First-principles data

Calculations on a neutral oxygen monovacancy in rhombohedral CeIn₄Al₃(BO₃)₈ [R-3] (O-rich) with HSE06 hybrid DFT yield a formation energy E_f of 4.70 eV.